{"formula": "NbFeNi2", "sg": "I4/mmm", "xc": "r2SCAN meta-GGA", "magnetic moment on the niobium atom [Bohr magnetons]": -0.36, "magnetic moment on the iron atom [Bohr magnetons]": 2.51, "magnetic moment on the nickel atom [Bohr magnetons]": 0.17}
{"formula": "Sr₂LaCu₉", "sg": "R3̄m", "xc": "r2SCAN meta-GGA", "E_form [eV/atom]": 0.0}
{"formula": "Y₉Mg₃C₂", "sg": "P3̄m1", "xc": "r2SCAN meta-GGA", "number of electrons in occupied 4d states per Y atom": 2.1, "E_F-referenced center of mass of the occupied Y 4d partial DOS [eV]": -1.27, "number of electrons in occupied 2p states per C atom": 3.4, "E_F-referenced center of mass of the occupied C 2p partial DOS [eV]": -2.39}
{"formula": "C₄H₅CuN₂S₃", "sg": "P2₁/c", "xc": "r²SCAN+rVV10 shifted to the HSE06 gap", "static index of refraction (electronic only)": 2.04, "optical dielectric constant": 4.14, "refractive index n (λ = 589 nm)": 2.14, "birefringence Δn at long wavelengths": 0.386, "589 nm birefringence": 0.443, "Abbe number V_d": 11}
{"formula": "TiOCl", "sg": "Pmmn", "xc": "r²SCAN+U+rVV10", "O NQCC (absolute value) [MHz]": 1.05, "highest ν_NQR(O) [MHz]": 0.313, "chlorine electric field gradient (V_zz) [×10²¹ V/m²]": -3.86, "Cl-site field-gradient asymmetry parameter": 0.31, "Cl NQCC (absolute value) [MHz]": 7.63, "highest ν_NQR(Cl) [MHz]": 3.87}
{"formula": "Zr₂CoNi₆", "sg": "C2/m", "xc": "r2SCAN meta-GGA", "average net Bader charge per Zr atom [e]": 1.62, "average net Bader charge per Co atom [e]": -0.28, "average net Bader charge per Ni atom [e]": -0.49}
{"formula": "Y₅Pt₂", "sg": "C2/c", "xc": "r2SCAN meta-GGA", "ρλ product along the least favorable axis [×10⁻¹⁶ Ω m²]": 29.4}
{"formula": "BaRh₂Ge₂", "sg": "I4/mmm", "xc": "r2SCAN meta-GGA", "reflectance dip wavelength [nm]": 440, "reflectivity at the bottom of the spectral dip [%]": 41}